When Rb2AgPSe4 [P-1] is calculated with r2SCAN+rVV10 shifted to the HSE06 gap, the refractive index at 589 nm (at 30° from b) is 2.35, the refractive index at 589 nm (at 49° from c) is 2.37 and the refractive index at 589 nm (at 19° from a) is 2.47.

We ran r2SCAN+rVV10 shifted to the HSE06 gap on KLiGa2Br8 [R-3] and found that its refractive index at 589 nm (across c) is 1.89 and its refractive index at 589 nm (along c) is 1.87.

We ran r2SCAN+rVV10 shifted to the HSE06 gap on SrKP [Pnma] and found that its refractive index at 589 nm (along a) is 2.73, its refractive index at 589 nm (along b) is 2.62 and its refractive index at 589 nm (along c) is 2.64.

When Mg₃SrCs₄F₁₂ [R3̄m] is calculated with r2SCAN shifted to the HSE06 gap, the refractive index at 589 nm (across c) is 1.49 and the refractive index at 589 nm (along c) is 1.48.